First-principles data

Q: What does PET-OMat-S (machine-learned potential) give for ZnMg2 in I4/mcm?
A: The heat of formation is -0.08 eV per atom.

Q: What does HSE06 hybrid DFT give for tetragonal Cs2Rb2OAt2 in I4/mmm?
A: The heat of formation is -1.45 eV per atom.

Task: estimate the r²SCAN-L result for hexagonal Mg3CdO4 in P-6m2.
Answer: heat of formation -2.34 eV per atom

Q: What does r2SCAN meta-GGA give for cubic K2NbAsO6 in Fm-3m?
A: The heat of formation is -2.15 eV per atom.